monoclinic HfO2 (P2_1/c), Ca substituting for Hf next to Ti substituting for Hf, charge -2, atom: Ti with 7 O at 1.78 to 2.56 Å, part of the defect; HSE06 ΔSCF on r2SCAN geometries (remark: such values missed their lab check, which had only other elements); Ti 2p XPS chemical shift vs. Ti on the Hf site (q = 0): -0.62 eV
monoclinic HfO2(010) between TiN(001) electrodes with 3.7 more O per nm², Ti atom (bonded to 1 H at 1.97 Å and 5 N at 2.02 to 2.17 Å; bonded to the added H; 4.1 Å into the electrode from the electrode's other outer plane) at interstitial H (2.7 Å into the electrode from the electrode's outer plane) in a stack; LAK ΔSCF on r2SCAN geometries (remark: atoms' shifts narrowly missed their lab check; one small model of the interface); Ti 2p core-level shift relative to the same atom in the defect-free structure: -0.19 eV